| crystal | space group | method | softest optical mode frequency at q = 0 (negative if unstable) [1/cm] |
|---|---|---|---|
| Pd<sub>2</sub>Nb<sub>3</sub> | I4/mmm | SevenNet-l3i5 (machine-learned potential) | 70.44 |
| SnPd<sub>2</sub>Sc | P6<sub>3</sub>/mmc | PET-MAD-S 1.6 (machine-learned potential) | 47.61 |
| Ag<sub>5</sub>Pd<sub>4</sub> | I4/mmm | DFT (PBEsol) | 109.5 |
| AgBi2O3F | P21/m | DFT (PBEsol) | 31.35 |